Simulation summary

near-interfacial V_O defect containing 2 added Cl atoms, a-SiO2 on a-InGaZnO4, 0.8 Å into the a-InGaZnO4 from interface 1 / HSE06 (remark: one site in one model; not checked against measurements) / total detachment energy of 2 Cl to free atoms at unchanged charge state +1: 4.22 eV
near-interfacial V_O defect containing 2 added Cl atoms, a-HfO2 on a-In2O3, 0.6 Å into the a-In2O3 from interface 1 / HISS (remark: one site in one model; includes a wider rearrangement of the stack; not checked against measurements) / total detachment energy of 2 Cl to free atoms at unchanged charge state +1: 3.28 eV / total detachment energy of 2 Cl to free atoms at unchanged charge state 0: 4.26 eV / energy released on binding 2 free Cl atoms, for EF = E_CBM of amorphous In2O3: 4.26 eV